| Crystal | Space group | Case | Method | Remark | Result |
|---|---|---|---|---|---|
| monoclinic C16H6O8Pb2 | C2/m | p-type transport | HSE06 + spin-orbit coupling | - | Seebeck coefficient at 300 K (doping 1e+18 per cm³) 602 μV/K; Seebeck coefficient at 300 K (doping 1e+19 per cm³) 404 μV/K; Seebeck coefficient at 300 K (doping 1e+20 per cm³) 205 μV/K; Seebeck coefficient at 300 K (doping 1e+21 per cm³) 32 μV/K |
| orthorhombic KLiO (potassium lithium oxide) | Cmce | n-type carriers | HSE06 + spin-orbit coupling | - | Seebeck coefficient at 300 K (doping 1e+18 per cm³) -395 μV/K; Seebeck coefficient at 300 K (doping 1e+19 per cm³) -205 μV/K; Seebeck coefficient at 300 K (doping 1e+20 per cm³) -65 μV/K |
| triclinic Mg1 O7 S2 | P-1 | n-type carriers | r2SCAN + spin-orbit coupling | - | Seebeck coefficient at 300 K (doping 1e+18 per cm³) -434 μV/K; Seebeck coefficient at 300 K (doping 1e+19 per cm³) -241 μV/K; Seebeck coefficient at 300 K (doping 1e+20 per cm³) -84 μV/K; Seebeck coefficient at 300 K (doping 1e+21 per cm³) -18 μV/K |
| trigonal Mg2ZnP2 (magnesium zinc phosphide) | P3m1 | p-type transport | r2SCAN + spin-orbit coupling | - | Seebeck coefficient at 300 K (doping 1e+18 per cm³) 463 μV/K; Seebeck coefficient at 300 K (doping 1e+19 per cm³) 271 μV/K; Seebeck coefficient at 300 K (doping 1e+20 per cm³) 126 μV/K; Seebeck coefficient at 300 K (doping 1e+21 per cm³) 55 μV/K |
| CuAlSnSe4 | I-4 | holes | HSE06 + spin-orbit coupling | - | Seebeck coefficient at 300 K (doping 1e+18 per cm³) 497 μV/K; Seebeck coefficient at 300 K (doping 1e+19 per cm³) 309 μV/K; Seebeck coefficient at 300 K (doping 1e+20 per cm³) 159 μV/K; Seebeck coefficient at 300 K (doping 1e+21 per cm³) 65 μV/K |
| monoclinic ordered Mg0.25Zn0.75F2 | Cm | n-type carriers | r2SCAN + spin-orbit coupling | - | Seebeck coefficient at 300 K (doping 1e+18 per cm³) -411 μV/K; Seebeck coefficient at 300 K (doping 1e+19 per cm³) -220 μV/K; Seebeck coefficient at 300 K (doping 1e+20 per cm³) -72 μV/K |
| orthorhombic CH3CsN2O | P212121 | p-type transport | HSE06 + spin-orbit coupling | The holes are so heavy that they may hop rather than move in bands, which the calculation assumes | Seebeck coefficient at 300 K (doping 1e+18 per cm³) 694 μV/K; Seebeck coefficient at 300 K (doping 1e+19 per cm³) 496 μV/K; Seebeck coefficient at 300 K (doping 1e+20 per cm³) 302 μV/K; Seebeck coefficient at 300 K (doping 1e+21 per cm³) 131 μV/K |
| Sr4V2O9 | P-3c1 | electrons | HSE06 + spin-orbit coupling | The electrons are so heavy that they may hop rather than move in bands, which the calculation assumes | Seebeck coefficient at 300 K (doping 1e+18 per cm³) -776 μV/K; Seebeck coefficient at 300 K (doping 1e+19 per cm³) -578 μV/K; Seebeck coefficient at 300 K (doping 1e+20 per cm³) -379 μV/K; Seebeck coefficient at 300 K (doping 1e+21 per cm³) -179 μV/K |
| triclinic C16H16CdN6O8 | P-1 | n-type carriers | r2SCAN + spin-orbit coupling | The electrons are so heavy that they may hop rather than move in bands, which the calculation assumes | Seebeck coefficient at 300 K (doping 1e+18 per cm³) -735 μV/K; Seebeck coefficient at 300 K (doping 1e+19 per cm³) -537 μV/K; Seebeck coefficient at 300 K (doping 1e+20 per cm³) -338 μV/K; Seebeck coefficient at 300 K (doping 1e+21 per cm³) -128 μV/K |
| tetragonal Ca2 N1 P1 Sr1 | P4/mmm | p-type transport | r2SCAN + spin-orbit coupling | The undoped crystal's own electrons and holes change the coefficient by 10 μV/K or more up to 10¹⁸ per cm³ at 900 K, and the second set's often at heavier doping and lower temperature too. Those values hang on the gap, and on giving electrons and holes the same relaxation time. r2SCAN usually makes a gap too narrow. HSE06 gives these bands a gap of 1.17 eV | Seebeck coefficient at 300 K (doping 1e+18 per cm³) 368 μV/K; Seebeck coefficient at 300 K (doping 1e+19 per cm³) 184 μV/K; Seebeck coefficient at 300 K (doping 1e+20 per cm³) 70 μV/K; Seebeck coefficient at 300 K (doping 1e+21 per cm³) 34 μV/K |
| Sr2Bi2O2Te3 | C2/m | holes | r2SCAN + spin-orbit coupling | The undoped crystal's own electrons and holes change the coefficient by 10 μV/K or more up to 10¹⁹ per cm³ at 900 K, and the second set's often at heavier doping and lower temperature too. Those values hang on the gap, and on giving electrons and holes the same relaxation time. r2SCAN usually makes a gap too narrow. HSE06 gives these bands a gap of 0.84 eV | Seebeck coefficient at 300 K (doping 1e+18 per cm³) 419 μV/K; Seebeck coefficient at 300 K (doping 1e+19 per cm³) 240 μV/K; Seebeck coefficient at 300 K (doping 1e+20 per cm³) 106 μV/K; Seebeck coefficient at 300 K (doping 1e+21 per cm³) 35 μV/K |
| Ga2SbP | I-42d | holes | r2SCAN + spin-orbit coupling | The undoped crystal's own electrons and holes change the coefficient by 10 μV/K or more up to 10¹⁸ per cm³ at 900 K, and the second set's often at heavier doping and lower temperature too. Those values hang on the gap, and on giving electrons and holes the same relaxation time. r2SCAN usually makes a gap too narrow. HSE06 gives these bands a gap of 1.53 eV | Seebeck coefficient at 300 K (doping 1e+18 per cm³) 393 μV/K; Seebeck coefficient at 300 K (doping 1e+19 per cm³) 220 μV/K; Seebeck coefficient at 300 K (doping 1e+20 per cm³) 98 μV/K; Seebeck coefficient at 300 K (doping 1e+21 per cm³) 38 μV/K |
| orthorhombic O2 Si1 | C2221 | n-type carriers | r2SCAN + spin-orbit coupling | - | Seebeck coefficient at 300 K (doping 1e+18 per cm³) -418 μV/K; Seebeck coefficient at 300 K (doping 1e+19 per cm³) -226 μV/K; Seebeck coefficient at 300 K (doping 1e+20 per cm³) -74 μV/K |
| orthorhombic Ca3P4 (calcium phosphide) | Fdd2 | n-type carriers | r2SCAN + spin-orbit coupling | The undoped crystal's own electrons and holes change the coefficient by 10 μV/K or more up to 10¹⁸ per cm³ at 900 K, and the second set's often at heavier doping and lower temperature too. Those values hang on the gap, and on giving electrons and holes the same relaxation time. r2SCAN usually makes a gap too narrow. HSE06 gives these bands a gap of 1.47 eV | Seebeck coefficient at 300 K (doping 1e+18 per cm³) -570 μV/K; Seebeck coefficient at 300 K (doping 1e+19 per cm³) -373 μV/K; Seebeck coefficient at 300 K (doping 1e+20 per cm³) -185 μV/K; Seebeck coefficient at 300 K (doping 1e+21 per cm³) -48 μV/K |
| hexagonal Mo1 S1 Se1 | P-6m2 | n-type carriers | r2SCAN + spin-orbit coupling | The undoped crystal's own electrons and holes change the coefficient by 10 μV/K or more up to 10¹⁸ per cm³ at 600 K and up to 10¹⁹ at 900 K, and the second set's often at heavier doping and lower temperature too. Those values hang on the gap, and on giving electrons and holes the same relaxation time. r2SCAN usually makes a gap too narrow. HSE06 gives these bands a gap of 0.97 eV | Seebeck coefficient at 300 K (doping 1e+18 per cm³) -534 μV/K; Seebeck coefficient at 300 K (doping 1e+19 per cm³) -336 μV/K; Seebeck coefficient at 300 K (doping 1e+20 per cm³) -141 μV/K; Seebeck coefficient at 300 K (doping 1e+21 per cm³) -23 μV/K |
| half-Heusler TaRuSb | - | n-type carriers | r2SCAN + spin-orbit coupling | The undoped crystal's own electrons and holes change the coefficient by 10 μV/K or more up to 10¹⁸ per cm³ at 900 K, and the second set's often at heavier doping and lower temperature too. Those values hang on the gap, and on giving electrons and holes the same relaxation time. HSE06 gives these bands a gap of 1.27 eV | Seebeck coefficient at 300 K (doping 1e+18 per cm³) -449 μV/K; Seebeck coefficient at 300 K (doping 1e+19 per cm³) -256 μV/K; Seebeck coefficient at 300 K (doping 1e+20 per cm³) -95 μV/K; Seebeck coefficient at 300 K (doping 1e+21 per cm³) -38 μV/K |
| monoclinic Ge1 Pt1 Se4 | C2/m | p-type transport | HSE06 + spin-orbit coupling | - | Seebeck coefficient at 300 K (doping 1e+18 per cm³) 444 μV/K; Seebeck coefficient at 300 K (doping 1e+19 per cm³) 250 μV/K; Seebeck coefficient at 300 K (doping 1e+20 per cm³) 88 μV/K; Seebeck coefficient at 300 K (doping 1e+21 per cm³) 27 μV/K |
| trigonal Li4 P2 S6 | P-3m1 | n-type carriers | r2SCAN + spin-orbit coupling | - | Seebeck coefficient at 300 K (doping 1e+18 per cm³) -564 μV/K; Seebeck coefficient at 300 K (doping 1e+19 per cm³) -368 μV/K; Seebeck coefficient at 300 K (doping 1e+20 per cm³) -185 μV/K; Seebeck coefficient at 300 K (doping 1e+21 per cm³) -61 μV/K |
| layered perovskite Rb2MgF4 | - | n-type carriers | r2SCAN + spin-orbit coupling | - | Seebeck coefficient at 300 K (doping 1e+18 per cm³) -408 μV/K; Seebeck coefficient at 300 K (doping 1e+19 per cm³) -217 μV/K; Seebeck coefficient at 300 K (doping 1e+20 per cm³) -70 μV/K |
| trigonal AgAlS2 (silver aluminum sulfide) | P3m1 | n-type carriers | r2SCAN + spin-orbit coupling | - | Seebeck coefficient at 300 K (doping 1e+18 per cm³) -409 μV/K; Seebeck coefficient at 300 K (doping 1e+19 per cm³) -253 μV/K; Seebeck coefficient at 300 K (doping 1e+20 per cm³) -155 μV/K; Seebeck coefficient at 300 K (doping 1e+21 per cm³) -47 μV/K |
| cubic Nd3InC (neodymium indium carbide) | Pm-3m | n-type carriers | r2SCAN + spin-orbit coupling | The undoped crystal's own electrons and holes change the coefficient by 10 μV/K or more up to 10²¹ per cm³ at 300 K, up to 10²¹ at 600 K and up to 10²¹ at 900 K, and the second set's often at heavier doping and lower temperature too. Those values, of which some even have their sign reversed, hang on the overlap, and on giving electrons and holes the same relaxation time. r2SCAN can close a real gap. In the DFT code and without spin-orbit coupling, HSE06 gives these bands no gap | Seebeck coefficient at 300 K (doping 1e+18 per cm³) 13 μV/K; Seebeck coefficient at 300 K (doping 1e+19 per cm³) 12 μV/K; Seebeck coefficient at 300 K (doping 1e+20 per cm³) 7 μV/K; Seebeck coefficient at 300 K (doping 1e+21 per cm³) -32 μV/K |
| orthorhombic Ge1 O1 Sr3 | Imma | n-type carriers | HSE06 + spin-orbit coupling | - | Seebeck coefficient at 300 K (doping 1e+18 per cm³) -369 μV/K; Seebeck coefficient at 300 K (doping 1e+19 per cm³) -187 μV/K; Seebeck coefficient at 300 K (doping 1e+20 per cm³) -63 μV/K |
| monoclinic ordered GeTe0.5Se0.5 | Pm | p-type transport | HSE06 + spin-orbit coupling | - | Seebeck coefficient at 300 K (doping 1e+18 per cm³) 202 μV/K; Seebeck coefficient at 300 K (doping 1e+19 per cm³) 97 μV/K; Seebeck coefficient at 300 K (doping 1e+20 per cm³) 92 μV/K |
| monoclinic Ba6 S3 Se2 Te1 | C2/m | p-type transport | r2SCAN + spin-orbit coupling | - | Seebeck coefficient at 300 K (doping 1e+18 per cm³) 488 μV/K; Seebeck coefficient at 300 K (doping 1e+19 per cm³) 292 μV/K; Seebeck coefficient at 300 K (doping 1e+20 per cm³) 116 μV/K; Seebeck coefficient at 300 K (doping 1e+21 per cm³) 27 μV/K |